Computed values

NbCu2LaBa2O8 (space group I4/mcm) / r2SCAN / bulk elastic modulus 133 GPa
ordered FeCoNiGa0.5Al0.5 (space group P-4m2) / r2SCAN / bulk elastic modulus 181 GPa
Pt4Pd3W2 (space group C2/m) / r2SCAN / bulk elastic modulus 275 GPa
Fe2CaF10 (space group Pc) / r²SCAN+U / bulk elastic modulus 22 GPa
Cu3BaSi (space group P4/nmm) / r2SCAN / bulk elastic modulus 67 GPa
CaSiTeO6 (space group P312) / r2SCAN / bulk elastic modulus 130 GPa
Ba2Al3Si2 (space group C2/m) / r2SCAN / bulk elastic modulus 47 GPa
C2H2CaO4 (space group P4_32_12) / r²SCAN+rVV10 / bulk elastic modulus 37 GPa
Mo2Ta (space group Cmcm) / r2SCAN / bulk elastic modulus 252 GPa
C14H6BiClN2O4 (space group P-1) / r²SCAN+rVV10 / bulk elastic modulus 17 GPa
Ga2PdNi (space group P2_1) / r2SCAN / bulk elastic modulus 155 GPa
Zr5Al3N (space group P63/mcm) / r2SCAN / bulk elastic modulus 120 GPa
PtTi2C (space group R-3m) / r2SCAN / bulk elastic modulus 211 GPa
Mn(SO4)(OH)·2H2O (space group P2_1/c) / r²SCAN+U+rVV10 / bulk elastic modulus 50 GPa
PuSrCs2O6 (space group Fm-3m) / r2SCAN / bulk elastic modulus 67 GPa
FeSbO2F2 (space group C2/c) / r²SCAN+U / bulk elastic modulus 70 GPa
SnPd2Te (space group P-6m2) / r2SCAN / bulk elastic modulus 107 GPa
Pd2Sr2Sb (space group C2/c) / r²SCAN+rVV10 / bulk elastic modulus 64 GPa
Sc4Ag2InAl (space group R-3m) / r2SCAN / bulk elastic modulus 83 GPa
Zn3Ag5 (space group P4/mmm) / r2SCAN / bulk elastic modulus 105 GPa
Sn2Cu2HfY (space group P-3m1) / r2SCAN / bulk elastic modulus 94 GPa
Ga2O3 (space group R-3) / r2SCAN / bulk elastic modulus 190 GPa [experiment: Ga2O3 (β, C2/m): bulk modulus 185 GPa (Voigt average from measured single-crystal stiffnesses)]
TaRuRhGe (space group I-4m2) / r2SCAN / bulk elastic modulus 253 GPa
Sn2Pr (space group Cmmm) / r2SCAN / bulk elastic modulus 55 GPa